Calculated properties

RbAlTe₂ (No. 15) was studied in GGA-PBEsol, where its average high-frequency dielectric constant equals 5.227 and its static refractive index n(0) averaged over directions equals 2.286.